With DFT (r2SCAN), we obtain for a (010) slab of orthorhombic SrLaGa<sub>3</sub> (Cmcm, orthorhombic) (terminated by Sr over Ga) a surface energy of 0.35 J/m².